DFT results

## IrLaSb [P31m], neutral iridium vacancy (next to 6 La and 3 Sb), 27 atoms per supercell
HSE06 results
density of states within about 0.4 eV of the Fermi energy: 0.359 states/eV per atom

## SbScSe2Te [P1], chlorine dopant on a tellurium site (next to 2 Sb and 1 Sc), 1-in-6 replacement
rVV10 results
substitution energy E_sub: -0.51 eV

## Cu3Ni8 [C2/m], neutral copper vacancy (next to 2 Cu and 10 Ni), 33-atom host supercell, Ni-rich regime
r2SCAN results
ΔEf: 1.67 eV

## FeLaSi2 [P21/m], neutral interstitial boron atom, 32-atom supercell, elemental reference states
PBEsol results
ΔEf: 1.73 eV

## CuAs7PS7Br [P21/c], Se substituting for Br, 1 in 4
optB88-vdW results
remark: doubtful: it includes the strain energy of another functional's geometry
substitution energy E_sub: 1.90 eV

## AlCoHf [P31m], gallium dopant on a cobalt site (9-fold site), 1-in-9 replacement
HSE06 results
remark: doubtful: it includes the strain energy of another functional's geometry
substitution energy E_sub: -0.73 eV

## Hf2In3Mg [Cmmm]
r2SCAN results
unit cell dimension a: 4.192 Å
b: 13.65 Å
cell length c: 4.469 Å

## Fe3Ir(100) slab [Pmmn], 6.0 Å slab
PBEsol results
remark: doubtful
work function Φ: 5.22 eV

## Co3Ni [Pmmn]
optB88-vdW results
remark: doubtful: it includes the strain energy of another functional's geometry
ΔHf: -0.02 eV per atom

## Li4S6SiSn [P1]
SevenNet-0 (machine-learned potential) results
cell volume per atom: 21.4 Å3/atom

## In2Ga2S3Se3 [C2], (100) surface, 4.8 Å film
mBEEF results
remark: doubtful: it includes the strain energy of another functional's geometry
γ_surf: 0.20 J m⁻²

## Nb2RuTe4(110) slab [C2/m], 10.6 Å slab
PBEsol results
density of states within about 0.2 eV of the Fermi energy: 0.523 states/eV per atom

## CuPdSn(001) slab [I4/mmm], 13.5 Å slab
r2SCAN+SOC results
work function Φ: 4.63 eV

## HfNb2Ta2(10-11) slab [R-3m], 11.7 Å slab
WC results
γ_surf: 2.67 J m⁻²

## F3In3O3W [R3]
PBEsol results
median optical transition energy: 3.909 eV
mh* (harmonic average over directions): 1.066 mₑ

## BIr6Zr2(111) slab [Fm-3m], 9.3 Å slab
r2SCAN results
γ_surf: 2.53 J m⁻²

## La18Ir3Co2Ni [P-1]
r2SCAN results
cell volume per atom: 34.4 Å3/atom

## Pt3AuZn4 [P4/mmm], (110) surface, 10.1 Å film
PBEsol results
calculated E_gap: 0.00 eV

## AlAsB2P2 [P21], neutral phosphorus vacancy (next to 4 B), 48-atom supercell, elemental reference states
MACE-MPA-0 (machine-learned potential) results
ΔEf: 2.60 eV

## SnTe3(110) slab [P4/mmm], 18.9 Å slab
MS-PBEl results
remark: doubtful: it includes the strain energy of another functional's geometry
γ_surf: 0.11 J m⁻²

## Hf2OZr(100) slab [Pnna], 8.3 Å slab
r2SCAN results
average nearest-neighbour interatomic distance: 2.227 Å
separation of the film's two opposite outermost atomic planes: 7.046 Å
min. internuclear distance: 2.165 Å

## F5VZn [C2/c]
HSE06 results
calculated highest occupied to lowest unoccupied eigenvalue gap: 3.553 eV
highest spin moment of any atom: 1.879 μ_B

## HfSTe [P21/m], neutral hafnium vacancy, 24 atoms per supercell
r2SCAN+D3(BJ) results
average outward displacement of the defect's nearest neighbors: 0.158 Å
largest displacement magnitude among host-lattice atoms: 2.026 Å

## Ge2O8TiZr(010) slab [Cmm2], 9.8 Å slab
r2SCAN results
γ_surf: 0.99 J m⁻²